Calculated properties

Crystal & System & Functional & Remark & Result \\
\hline
amorphous InGaZnO_x (In/Ga/Zn molar ratio 1/3/2) & Ga atom (bonded to 5 O; 2.76 Å from the defect) at interstitial H (charge +1; as a hydroxyl; nearest metals Zn at 2.4 Å, Zn at 2.5 Å, Ga at 2.6 Å, Zn at 2.7 Å and In at 2.7 Å) & DFT-r2SCAN & such values missed their lab check; a learned potential made the glass & quadrupole coupling C_Q of ⁷¹Ga 16.5 MHz; field-gradient asymmetry η 0.23 \\
amorphous InGaZnO4 of low density (4.75 g/cm³) & Ga atom (with a share of the trapped electrons; neighbours O at 1.85, 1.87 and 1.92 Å; nearest metal In at 2.78 Å; 1.47 Å from the defect) at an O vacancy (charge 0; the missing O was bonded to 1 In, 1 Ga and 1 Zn; nearest metals Ga at 1.5 Å, In at 1.9 Å, Zn at 2.2 Å, Ga at 3.3 Å and Ga at 3.4 Å) & HSE06 on r2SCAN geometries & such values missed their lab check; a learned potential made the glass & quadrupole coupling C_Q of ⁷¹Ga -12.8 MHz; field-gradient asymmetry η 0.81 \\
amorphous In-Ga oxide (In:Ga = 1:5) & Ga atom (bonded to 4 O at 1.82 to 1.89 Å), defect-free, quenched sample 1 & r2SCAN with semicore states & such values missed their lab check; a learned potential made the glass & quadrupole coupling C_Q of ⁷¹Ga -15.8 MHz \\
amorphous GaZnO_x (Ga/Zn = 2/1) & Ga atom (bonded to 4 O; 3.34 Å from the defect) at an O vacancy holding one H (charge -1; as H on metal; the missing O was bonded to 3 Ga; nearest metals Ga at 1.4 Å, Ga at 1.6 Å, Ga at 2.2 Å, Ga at 3.4 Å and Zn at 3.4 Å) & DFT-r2SCAN & such values missed their lab check; a learned potential made the glass; metals trap two of the electrons, and in HSE06 such forms are almost never as stable as charge +1 & quadrupole coupling C_Q of ⁷¹Ga -24.0 MHz; field-gradient asymmetry η 0.81 \\
amorphous GaZnO_x (Ga/Zn = 5/1) & Ga atom (bonded to 4 O; to 5 O without the defect; 2.30 Å from the defect) at interstitial H (charge +1; as a hydroxyl; nearest metals Ga at 2.3 Å, Ga at 2.4 Å, Ga at 2.5 Å, Ga at 2.5 Å and Ga at 3.1 Å) & HSE06 on r2SCAN geometries & such values missed their lab check; a learned potential made the glass & quadrupole coupling C_Q of ⁷¹Ga -21.2 MHz \\
a-Ga2O3 & Ga atom (bonded to 5 O; 2.97 Å from the defect) at an O vacancy (charge 0; the missing O was bonded to 3 Ga; nearest metals Ga at 1.4 Å, Ga at 1.6 Å, Ga at 2.1 Å, Ga at 3.0 Å and Ga at 3.4 Å) & DFT-r2SCAN & such values missed their lab check; a learned potential made the glass & quadrupole coupling C_Q of ⁷¹Ga 15.6 MHz; field-gradient asymmetry η 0.20 \\
amorphous In-Ga oxide (In:Ga = 1:1) & Ga atom (bonded to 4 O; 2.65 Å from the defect) at an O vacancy (charge 0; the missing O was bonded to 1 In and 3 Ga; nearest metals In at 1.5 Å, Ga at 1.6 Å, Ga at 2.7 Å, Ga at 2.7 Å and Ga at 3.1 Å) & HSE06 on r2SCAN geometries & such values missed their lab check; a learned potential made the glass; includes a lasting rearrangement of the glass & quadrupole coupling C_Q of ⁷¹Ga -23.2 MHz \\
amorphous InGaO_x (In/Ga = 3/1) & Ga atom (bonded to 5 O; 3.88 Å from the defect) at an O vacancy holding one H (charge +1; as H on metal; the missing O was bonded to 1 In and 2 Ga; nearest metals Ga at 1.8 Å, Ga at 2.2 Å, In at 2.3 Å, In at 3.2 Å and Ga at 3.2 Å) & DFT-r2SCAN & such values missed their lab check; a learned potential made the glass & quadrupole coupling C_Q of ⁷¹Ga 5.7 MHz; field-gradient asymmetry η 0.11 \\